Formula; Symmetry; Functional; Polycrystalline shear modulus in the Voigt-Reuss-Hill approximation [GPa]; Hill-averaged Young's modulus [GPa]; Elastic constant C11 [GPa]; Elastic constant C12 [GPa]; Elastic constant C13 [GPa]; Elastic constant C33 [GPa]
tetragonal ordered Cd0.4Hg0.4Zn0.2Se; I-4m2; PET-MAD-S 1.6 (machine-learned potential); 17.46; 46.86; 75.59; 27.83; 43.17; 66.43